triclinic CuHgF5 [P-1, No. 2], fluorine-site bromine (next to 2 Cu), 1 in 20 by LC-ωPBE => net spin moment of the cell 0.000 μB, largest spin moment on one atom 1.230 μB
BaCrSn2F8 [P-1], Cu substituting for Sn, 1 in 6 by r²SCAN => net spin moment of the cell 11 μB, largest spin moment on one atom 3.135 μB
yttrium orthoaluminate perovskite, oxygen-site carbon (5-fold site), 1 in 24 by r2SCAN+D3(BJ)-ATM => net spin moment of the cell 2 μB, largest spin moment on one atom 0.928 μB
tetragonal Cs2BrClF2 [I4mm, No. 107], neutral cesium vacancy (site 2 of 2), 30-atom cell by r2SCAN+D3(BJ)-ATM => net spin moment of the cell 1 μB, largest spin moment on one atom 0.066 μB
orthorhombic calcium zirconate, zirconium-site potassium, 1 in 8 by LDA => net spin moment of the cell 3 μB, largest spin moment on one atom 0.563 μB
monoclinic KPO2H2 [C2/c, No. 15], neutral hydrogen vacancy, 24-atom cell by r2SCAN+D3(BJ)-ATM => net spin moment of the cell 1 μB
monoclinic Cu2Al2S3Te [C2, No. 5], sulfur-site phosphorus (site 1 of 2), 1 in 12 by r²SCAN (remark: doubtful) => net spin moment of the cell 0.333 μB, largest spin moment on one atom 0.068 μB
monoclinic B2PAs [Cm, No. 8], neutral arsenic vacancy, under +1.2% of biaxial strain in the (10-10) plane ({211} on the underlying cubic axes), 36-atom cell by rev-vdW-DF2 => net spin moment of the cell 0.998 μB, largest spin moment on one atom 0.220 μB
monoclinic CrAuSe4 [P2/m, No. 10], chromium-site molybdenum, 1 in 4 by r²SCAN => net spin moment of the cell 0.001 μB, largest spin moment on one atom 3.047 μB
BaNiSe2O8 [R-3], neutral O interstitial, 36-atom cell by GGA-PBEsol => net spin moment of the cell 6 μB, largest spin moment on one atom 1.576 μB
AlN [F-43m], Ni substituting for Al, 1 in 27 by r²SCAN => net spin moment of the cell 3 μB, largest spin moment on one atom 1.741 μB
TiO2-II [Pbcn], K substituting for Ti, 1 in 8 by MS-B86bl => net spin moment of the cell 3 μB, largest spin moment on one atom 0.718 μB